With r2SCAN+rVV10, we obtain for a free-standing (211) film of 5 cation layers cut from antipolar orthorhombic (Pbca) ZrO2 (indexed on a 10.1 × 5.3 × 5.1 Å cell, with 3 HF taken up on each face per 91 Å² cell) (remark: not checked against measurements) a Δd_1,2/d_bulk (cation layers counted from the surface, average of both surfaces) of 0.1 % and a Δd_2,3/d_bulk (cation layers counted from the surface, average of both surfaces) of -0.1 %.